Computed values

compound, symmetry, theory, result
YbZn11, I41/amd, HSE03, DOS near E_F (about ±0.4 eV) 0.172 states/eV per atom
La-Cu-In compound LaCuIn, "P-62m, hexagonal", AM05, DOS near E_F (about ±0.2 eV) 0.668 states/eV per atom